Formula  Symmetry  Case  Method  Remark  Result
Al(CH3)2* + ScCl3* -> Al(CH3)2Cl* + ScCl2* on Al/Sc-terminated Al3Sc (111)  -  -  r2SCAN+rVV10//rev-vdW-DF2  this method puts whole depositions too far uphill  reaction energy at infinite separation of the adsorbed species 0.86 eV
fluorine-terminated m-HfO2(-111) with a F surface density of 18.3 nm⁻²  -  reaction Hf(CH3COO)3* + F* → Hf vacancy + HfF(CH3COO)3(g) at a top Hf atom (originally bonded to already come out onto the surface, 6.3 Å from its site, and has 6 F), rebuilt surface, 1.31 nm² simulation cell  HSE06-D3(BJ)//r2SCAN+rVV10  not checked against measurements; includes a rearrangement of the surface; the surface has many rebuilt forms, and lower ones may exist; the surface is metastable, as it has a lower form  desorption energy (E_des) of the etch product 4.18 eV
sinoite (N2OSi2)  -  Fe(Si) defect, most stable geometry for each charge state  r2SCAN  not checked against measurements  defect relaxation volume for q = 0 4.9 Å3
amorphous SiO2 with 4.1 OH per nm²  -  reaction SiMe3(NHSiMe3) → hmds* + H* (by N-H scission, opening one of the surface's Si-O bonds; SiMe3(NHSiMe3) = hexamethyldisilazane), 1.45 nm² cell  rev-vdW-DF2//r2SCAN+rVV10  not checked against measurements; one patch of a glass that a learned potential made; the slab has a lower form  reaction energy from the separated reactants to the adsorbed products -0.52 eV
4H-CSi  -  nearest-neighbor Vac(C)–Ge(Si) pair, 4H polytype, charge +1, spin 1/2, on the hexagonal site of Si and the quasi-cubic site of C, about Cs symmetry, nucleus: C with 4 Si at 1.85 to 1.91 Å, 3.74 Å from the atom with the most spin, mean of 2 alike  r2SCAN on HSE06 geometries  -  Voronoi spin population of the atom 0.026 electrons
As2Se3  C2/m, no. 12  H(Se) defect, 4i site, CN = 3 (As), mean d = 2.64 Å  r2SCAN+rVV10  -  Bader charge on H for defect charge state q = +1 -0.24 e; Bader charge on H for defect charge state q = -1 -0.25 e
an N vacancy with added O near the interface of Al2O3 on GaN(0001)  -  1.5 Å into the GaN from interface 1, the Ga face, (0001), of GaN against Al2O3  TASK  one site in one model; the same calculation in HSE06 missed its lab check  ε(+1/-1) − E_VBM, GaN 3.00 eV
In-doped zinc-blende AlN (8.33% of cations replaced)  -  zero external stress, random alloy modelled by one Al44In4N48 SQS  r2SCAN+rVV10  not checked against measurements  relative energy with respect to the wurtzite phase 49.8 meV per formula unit
an adlayer of Cp on Si-terminated C54-TiSi2(111)  -  1.36 nm² cell  r2SCAN+rVV10//rev-vdW-DF2  not checked against measurements; the surface itself rearranges  adsorbate formation energy averaged over the layer, 0.7 nm⁻², with chemical potentials set by CH4(g) and H2(g) 6.04 eV; adsorbate formation energy averaged over the layer, 5.1 nm⁻², with chemical potentials set by CH4(g) and H2(g) 6.84 eV
a-In–Ga–Zn–O with cation ratio In:Ga:Zn = 1:3:2  -  Ga atom (bonded to 4 O; 3.98 Å from the defect) at an O vacancy holding one H (charge -1; as H on metal; the missing O was bonded to 1 In and 2 Ga; nearest metals Ga at 1.5 Å, Ga at 1.7 Å, In at 2.7 Å, Zn at 3.1 Å and In at 3.5 Å)  LAK on r2SCAN geometries  such values missed their lab check; a learned potential made the glass; metals trap two of the electrons, and in HSE06 such forms are almost never as stable as charge +1  gallium-71 quadrupolar coupling C_Q 9.5 MHz
bare (111)-oriented iridium surface  -  Mo atom (in MoO2; bonded to 2 O, and to 2 Ir of the surface) of the adsorbed product of the step MoO2Cl* → MoO2* + Cl* (earlier: MoO2Cl2 dissociates at its bond to Cl), θ = 0.98 nm⁻²  r2SCAN+rVV10  the product may have lower forms  smallest bonded Mo–O distance 1.69 Å; maximum bond distance r_max(Mo–O) 1.81 Å; shortest Mo–Ir bond length to the surface 2.47 Å; maximum Mo–Ir bond distance to the substrate 2.48 Å; height above the topmost non-hydrogen atom of the adsorbate-free surface 2.1 Å
gaseous ZrCl3(NEt2)  -  name: trichloro(diethylamido)zirconium  ωB97X-D3(BJ)  -  largest Cl–Zr–N bond angle 108 °
gaseous IrCl2(OH)⁻  -  doublet, anion of: dichloro(hydroxo)iridium  B2GP-PLYP-D3(BJ)//ωB97X-D3(BJ)  -  relative electronic energy of the quartet state (doublet = 0) 0.43 eV
slab model of the orthorhombic Pca21 ZrO2 (101) surface (free-standing, 8 cation layers)  -  polar direction [001], HCl taken up on top and bottom (1 each per 37 Å² cell), faces identified by the polarization of the freshly cut slab  r2SCAN on r2SCAN+rVV10 geometries  not checked against measurements; the film left that phase as it relaxed, and what it became depends on the search; sensitive to the arrangement of H  vacuum level of the positively polarized surface relative to the negatively polarized surface 0.79 eV
theta-Al2O3  -  Vac(O) defect, charge -1, spin 1/2, on the O site with 3 Al at a mean 1.79 Å, about Cs symmetry, nucleus: O with 3 Al at 1.75 to 1.90 Å, 1.9 Å from the atom with the most spin, mean of 2 alike  HSE06  -  Fermi contact hyperfine coupling a_iso of ¹⁷O -41.0 MHz; b(¹⁷O) in A∥ = a + 2b -3.60 MHz; oxygen-17 quadrupole coupling constant (QCC) 2.72 MHz; EFG asymmetry parameter η 0.26; Voronoi spin population of the atom 0.030 electrons; net s-electron spin within the atom's projector augmented-wave sphere 0.004 electrons
reaction MoH2Cp2* → MoHCp2* + H* on Mo(110) precovered with 4.6 H per nm²  -  1.75 nm² surface supercell  r2SCAN+rVV10//rev-vdW-DF2  the same calculation in rev-vdW-DF2 missed its lab check on clean surfaces' barriers  activation barrier relative to the adsorbed reactant 0.34 eV; ETS − E(gas-phase reactant) -4.58 eV